First-principles data

Q: What does DFT-r2SCAN give for W substituting for Al at the Σ3 (112)[1-10] symmetric tilt grain boundary in CsCl-type IrAl (substituting on the most compressed Al site, one solute atom per 0.88 nm²) (remark: not checked against measurements)?
A: The segregation energy from substitutional solution in the IrAl bulk (negative when the solute is bound) is -0.78 eV.